First-principles data

Crystal; System; Theory; Remark; Result
a-TiO2 with a surface OH coverage of 4.1 per nm²; "reaction O-H* + Hf(NMe2)4 → O-Hf(NMe2)3* + HNMe2 (Hf(NMe2)4 = tetrakis(dimethylamido)hafnium) at a full inhibitor layer of acetic acid (bound by AcOH + OH* → C2H3O2* + H2O; 4.1 per nm²), less one molecule per cell,, cell footprint 1.46 nm², gas pressure set to 10 Pa"; transition-state theory on optB88-vdW//r2SCAN+rVV10; "not checked against measurements; from a constrained structure, not a true saddle; one patch of a glass that a learned potential made; with estimated vibrations"; "log10 of the net rate per site in s⁻¹, ignoring competing reactions (150 °C) 4.1; log10 of the net rate per site in s⁻¹, ignoring competing reactions (250 °C) 4.1; log10 of the net rate per site in s⁻¹, ignoring competing reactions (350 °C) 4.0"
monoclinic (P21/c) Hf0.5Zr0.5O2 with Al on 12.5% of cation sites and F on 6.25% of anion sites; 0 GPa, Hf14Zr14Al4O60F4 quasirandom supercell, single configuration; r2SCAN+rVV10; -; "mean Born effective charge of Al 3.35 e; mean Born effective charge of Hf 5.10 e; mean Born effective charge of Zr 5.13 e; mean Born effective charge of O -2.51 e; mean Born effective charge of F -1.47 e"
elementary step cyclo-CH(SiH)CHCHCHCH* → (Cp)* + SiH* on the Si termination of MnP-type RhSi(011) (lattice parameters b < a < c); -; RPBE//rev-vdW-DF2; -; activation barrier from the adsorbed reactant 0.58 eV
defective α-AlF3(01-12) surface with one AlF3 added as an ad-unit; reaction Al* + 3 F* + H(Me2amd)(g) → AlF2(Me2amd)(g) + HF(g) (Me2amd = N,N'-dimethylacetamidinate) at the added Al atom (originally bonded to 5 F), A = 1.92 nm² per surface cell; ωB97M-V//r2SCAN+rVV10; r2SCAN+rVV10 missed its lab check on which materials etch; overall reaction energy per atom removed 2.92 eV
Ge (Fd-3m) with B on 0.781% of the Ge sites (3.4×10²⁰ cm⁻³); periodic array of neutral dopants, at the undoped r2SCAN lattice, no spin-orbit coupling, conduction band edge taken at L; LAK on r2SCAN geometries; not checked against measurements; "Fermi level below the valence band edge (undoped host with as many holes in rigid bands) 0.209 eV; density of states at the Fermi level (undoped host with as many holes in rigid bands) 2.6e+21 per eV per cm³"
interstitial C inside the layer in free-standing monolayer 2H-WSe2; -; HSE06 hybrid DFT; "the same atoms are lower as another defect; not checked against measurements"; formation energy when neutral (from graphite) 3.82 eV
gas-phase electron-impact dissociative ionization e + ZrClBr → ZrCl⁺ + Br + 2e; -; CCSD(T)//ωB97X-D3(BJ); not checked against measurements; thermochemical threshold energy at 0 K 11.26 eV
SiH4 adsorbed on Si(100)-(2×1) with one NH2 and one H per dimer, all NH2 on the same side of the row; adsorbed without dissociation, 0.85/nm²; r2SCAN+rVV10; -; "deformation energy of the surface 0.01 eV; deformation energy of the adsorbate 0.00 eV; interaction energy of the deformed adsorbate and surface -0.21 eV; nonlocal dispersion term of the adsorption energy -0.14 eV; zero-point energy change on adsorption 0.04 eV; highest harmonic wavenumber of the adsorbate 2249 cm-1"
freestanding ZnO thin film with (10-10) orientation and 3 cation layers derived from the wurtzite structure (P63mc); no adsorbates; one-shot HSE06 on r2SCAN+rVV10 orbitals and geometries; "not checked against measurements; the k-mesh can miss a band edge"; "ionisation energy (mean of both faces) 7.00 eV; electron affinity (mean of both faces) 4.32 eV; computed band gap (counting any surface states) 2.69 eV"
oxidation of the Ge–H bond in the Ge cluster model GeH2(GeH3)-H by peracetic acid in aqueous solution; 3 extra explicit waters, c(etchant) = 1 mol/L, oxidation in one step; ωB97M-V/C-PCM//B3LYP-D4; "this method missed its lab check; probably too high, as this functional overestimates saddles with a long O-O bond"; Gibbs energy of the transition state relative to the separated reactants (Ge-O forms, H-O forms, Ge-H breaks, O-O breaks and 2 H transfers, 25 °C) 145.7 kJ/mol
ring-C6 adsorbed on Si-terminated C54-TiSi2(111); ring-C6: a ring of bare carbon atoms; optB88-vdW//rev-vdW-DF2; "the same calculation in rev-vdW-DF2 missed its lab check; the surface itself rearranges"; formation energy (against CH4(g) and H2(g)) 10.64 eV
gas-phase dissociative ionization e⁻ + GaMe(nPr) → Ga(nPr) + CH3⁺ + 2 e⁻; -; ωB97M-V//ωB97X-D3(BJ); not checked against measurements; thermochemical threshold energy at 0 K 11.17 eV
Ru(0001) slab with H adatoms in threefold fcc sites at full monolayer coverage; "surface Ru atom (bonded to 2 H and 9 Ru, and to O of the adsorbate; level with the adsorbate-free surface's top heavy atom; one of 3 alike) beside intact adsorbed O2, 0.99 nm⁻² coverage"; r2SCAN+rVV10; "at best metastable, as a reacted form is lower; a bond of the surface opens"; "shortest bond length Ru-H 1.87 Å; longest bond length Ru-H 1.88 Å; shortest bond length Ru-Ru 2.56 Å; longest bond length Ru-Ru 2.76 Å; bond length Ru-O (to the adsorbate) 2.11 Å"
amorphous InGaZnO4 with a low mass density of 4.75 g cm⁻³; "O atom (bonded to 1 In, 1 Ga and 2 Zn; 3.73 Å from the defect) at an O vacancy holding two H (charge +2; as one H on metal and a hydroxyl; the missing O was bonded to 2 In and 1 Zn; nearest metals In at 2.0 Å, Zn at 2.5 Å, Zn at 2.8 Å, Zn at 3.7 Å and Ga at 4.0 Å)"; r2SCAN meta-GGA; "not checked against measurements; a learned potential made the glass; includes a lasting rearrangement of the glass; without the cell's charged background, about 0.2 eV higher per unit of positive charge; with the core hole its sign may differ"; "initial-state O 1s binding-energy shift (relative to its element's mean in the defect-free film) 0.57 eV; initial-state O 1s binding-energy shift (relative to the same atom without the defect) 0.15 eV"
solid Mn(CO)4(NO); molecular crystal, space group C2/c, 2 formula units per primitive cell; r2SCAN-D4//rev-vdW-DF2; "the same calculation in rev-vdW-DF2 missed its lab check on differences between like compounds; melting and decomposition are ignored; this method overstates metal-organics' vapor pressures, on average over tenfold; the crystal's bond lengths may be wrong, to judge by measurements"; "log10 of the vapor pressure in Pa (-125 °C) -4.7; log10 of the vapor pressure in Pa (-75 °C) 0.4; log10 of the vapor pressure in Pa (-25 °C) 3.4; log10 of the vapor pressure in Pa (25 °C) 5.3; sublimation temperature at a vapor pressure of 1 Torr 225 K"
loss of one Br atom from adsorbed MoO2Br2 to the Mo(110) surface, leaving MoO2Br* and Br*, at a hydrogen precoverage of 10.7 atoms per nm²; lateral cell area: 1.12 nm²; harmonic transition-state theory on optB88-vdW//rev-vdW-DF2; "the same calculation in rev-vdW-DF2 missed its lab check on clean surfaces' barriers; it may split as it lands; the layer rearranges into a higher form than its reference, and a lower one may exist; may be too fast, as any rise to the separated fragments isn't counted"; "log10 of the forward rate constant in s⁻¹ (200 °C) 10.6; log10 of the forward rate constant in s⁻¹ (300 °C) 11.0; log10 of the forward rate constant in s⁻¹ (400 °C) 11.2"